## monoclinic titanium tin sulfide (TiSnS4) (P2/m)
PET-MAD-S 1.6 (machine-learned potential) results
remark: doubtful: it includes the strain energy of another functional's geometry
formation energy from the elements: -0.99 eV/atom

## tetragonal yttrium hafnium germanide (YHfGe) (I4/mmm)
r2SCAN results
formation energy from the elements: -0.72 eV/atom

## rhombohedral Br2INa (R-3m)
SCAN results
remark: doubtful: it includes the strain energy of another functional's geometry
formation energy from the elements: -1.08 eV/atom

## rhombohedral Cl3GeRb (R-3)
MS2 results
remark: doubtful: it includes the strain energy of another functional's geometry
formation energy from the elements: -1.38 eV/atom

## trigonal Re3S4Se4Ti (P3m1)
GAM results
remark: doubtful: it includes the strain energy of another functional's geometry
formation energy from the elements: -0.02 eV/atom

## trigonal C2Hf3O2Sc (P3m1)
RPA@r2SCAN results
formation energy from the elements: -1.86 eV/atom

## trigonal ordered GaTe0.5S0.5 (P-3m1)
r2SCAN+D3(BJ) results
formation energy from the elements: -0.54 eV/atom

## Cu2CdIn2Se5 (Cm)
r2SCAN results
formation energy from the elements: -0.59 eV/atom

## SrNiAgSi (R3m)
rSCAN results
remark: doubtful: it includes the strain energy of another functional's geometry
formation energy from the elements: -0.27 eV/atom

## tetragonal Co-Ni-Al compound Co2NiAl (P4/mmm)
RPA@PBEsol results
remark: doubtful: it includes the strain energy of another functional's geometry
formation energy from the elements: -0.23 eV/atom

## tetragonal Sc-Fe-Pd compound Sc4FePd (P4/mmm)
LDA results
remark: doubtful: it includes the strain energy of another functional's geometry
formation energy from the elements: -0.34 eV/atom

## hexagonal niobium aluminum carbide (Nb5Al3C) (P63/mcm)
r2SCAN results
formation energy from the elements: -0.47 eV/atom

## monoclinic AgCd2Cu3Se4Si2Te4 (C2)
LDA results
remark: doubtful: it includes the strain energy of another functional's geometry
formation energy from the elements: -0.12 eV/atom

## Cd2Hg2S3Te (Pmmm)
HSE06 results
remark: doubtful: it includes the strain energy of another functional's geometry
formation energy from the elements: -0.25 eV/atom

## tetragonal cobalt palladium arsenide (CoPdAs) (P4/nmm)
r2SCAN results
formation energy from the elements: -0.30 eV/atom

## hexagonal Al3CuIrNiY3 (P-62m)
HSE06 results
remark: doubtful: it includes the strain energy of another functional's geometry
formation energy from the elements: -0.72 eV/atom

## rhombohedral FeO6Rb2Se2 (R-3m)
PBEsol results
formation energy from the elements: -1.23 eV/atom

## monoclinic BBaS4Y (C2/m)
HSE06 results
formation energy from the elements: -1.68 eV/atom

## Mg2Ga6N (Fm-3m)
HSE06 results
formation energy from the elements: 0.21 eV/atom

## tetragonal CCr3HfN3 (P4/mmm)
HSE06 results
formation energy from the elements: -0.73 eV/atom

## tetragonal uranium copper silicide (UCu2Si2) (P4/nmm)
PBEsol results
formation energy from the elements: -0.25 eV/atom

## orthorhombic Mn-Fe-Pt-Ni compound MnFePtNi (Pmmm)
PBEsol results
formation energy from the elements: -0.10 eV/atom

## hexagonal potassium cerium fluoride (K2CeF6) (P-62m)
mBEEF results
remark: doubtful: it includes the strain energy of another functional's geometry
formation energy from the elements: -3.60 eV/atom

## cubic Hf-V-Ir compound HfVIr6 (Fm-3m)
RPA@r2SCAN results
formation energy from the elements: -0.67 eV/atom

## rhombohedral AsLi3S3Te (R3m)
LDA results
remark: doubtful: it includes the strain energy of another functional's geometry
formation energy from the elements: -0.71 eV/atom

## trigonal Ag-Cu-In compound Ag2Cu3In5 (P3m1)
PET-OMat-S (machine-learned potential) results
formation energy from the elements: 0.12 eV/atom

## monoclinic Bi2SbSc6Te3 (C2/m)
r2SCAN+SOC results
remark: doubtful: it includes the strain energy of another functional's geometry
formation energy from the elements: -1.13 eV/atom

## rhombohedral lanthanum tin bromide (La2SnBr2) (R-3m)
optPBE-vdW results
formation energy from the elements: -1.64 eV/atom

## Ba3SnO5 (P-43m)
MS2 results
formation energy from the elements: -2.33 eV/atom

## GeC (P3m1)
PBEsol results
formation energy from the elements: 0.36 eV/atom

## rhombohedral CoGaInO6Sc (R3)
r2SCAN+rVV10 results
formation energy from the elements: -2.26 eV/atom

## hexagonal N2PbSiTi4 (P-6m2)
BEEF-vdW results
formation energy from the elements: -0.96 eV/atom